Computed values

DFT (r2SCAN) gives S substituting for Al at the Σ5 (310)[001] symmetric tilt grain boundary in RuAl with the CsCl structure (substituting on the most compressed Al site, one solute atom per 0.84 nm²) (remark: not checked against measurements) an impurity segregation energy with respect to a substitutional lattice site in bulk RuAl (negative if bound) of -0.57 eV.